Calculated properties

cubic Ga$_2$Pd [Fm$\bar{3}$m], spin-orbit: if heavy by anisotropic Eliashberg theory in r²SCAN => superconducting temperature by anisotropic Eliashberg theory in r2SCAN, with any correction for spin-orbit coupling 3.4 K
trigonal AgBMg [P$\bar{3}$m1], spin-orbit: if heavy by anisotropic Eliashberg theory in r²SCAN => superconducting temperature by anisotropic Eliashberg theory in r2SCAN, with any correction for spin-orbit coupling 32.3 K
orthorhombic GeTi [Cmcm], spin-orbit: if heavy by anisotropic Eliashberg theory in r²SCAN => superconducting temperature by anisotropic Eliashberg theory in r2SCAN, with any correction for spin-orbit coupling 0.0 K
V5Si3 [I4/mcm], spin-orbit: if heavy by anisotropic Eliashberg theory in r²SCAN => superconducting temperature by anisotropic Eliashberg theory in r2SCAN, with any correction for spin-orbit coupling 0.3 K
rock-salt NbC [Fm-3m], spin-orbit: if heavy by anisotropic Eliashberg theory in r²SCAN => superconducting temperature by anisotropic Eliashberg theory in r2SCAN, with any correction for spin-orbit coupling 16.8 K
B1 SSc, spin-orbit: if heavy by anisotropic Eliashberg theory in r²SCAN => superconducting temperature by anisotropic Eliashberg theory in r2SCAN, with any correction for spin-orbit coupling 9.2 K
cubic H$_6$ScZr [Pm$\bar{3}$], spin-orbit: if heavy by anisotropic Eliashberg theory in r²SCAN => superconducting temperature by anisotropic Eliashberg theory in r2SCAN, with any correction for spin-orbit coupling 16.1 K
trigonal AsSSc [P3m1], spin-orbit: if heavy by anisotropic Eliashberg theory in r²SCAN => superconducting temperature by anisotropic Eliashberg theory in r2SCAN, with any correction for spin-orbit coupling 0.6 K